Calculated properties

According to r2SCAN meta-GGA, Sr₃Sc₂IrO₉ (P3̄m1) has a principal EFG component Vzz at the Ir site of 0.79 ×10²¹ V/m² and a ηQ(Ir) of 0.76.
According to r2SCAN meta-GGA, La₂NiIrZn₄ (Amm2) has a principal EFG component Vzz at the Ir site of 37.3 ×10²¹ V/m² and a ηQ(Ir) of 0.74.
At the r2SCAN meta-GGA level, SrAuAl₄ (Cmcm) shows a principal EFG component Vzz at the Au site of -3.74 ×10²¹ V/m² and a ηQ(Au) of 0.63.
According to r2SCAN meta-GGA, Mg5Ir2Cu (Pbam) has a principal EFG component Vzz at the Ir site of -1.35 ×10²¹ V/m², a ηQ(Ir) of 0.80, a magnitude of CQ(Ir) of 26.6 MHz and a highest pure quadrupole resonance frequency of iridium of 14.7 MHz.
At the r2SCAN meta-GGA level, MnRhPtIn (I-4m2) shows a principal EFG component Vzz at the Pt site of 14.7 ×10²¹ V/m² and a ηQ(Pt) of 0.00.
According to r2SCAN meta-GGA, V₂Pd₂Pt (Cmmm) has a principal EFG component Vzz at the Pt site of -0.32 ×10²¹ V/m² and a ηQ(Pt) of 0.27.
According to r2SCAN meta-GGA, CaRuPtGe₂ (I4̄m2) has a principal EFG component Vzz at the Ru site of -2.60 ×10²¹ V/m².
At the r2SCAN meta-GGA level, Ca₂RuAuN (P4/mmm) shows a principal EFG component Vzz at the Au site of 12.1 ×10²¹ V/m², a ηQ(Au) of 0.00, a magnitude of CQ(Au) of 160 MHz and a highest pure quadrupole resonance frequency of gold of 80.2 MHz.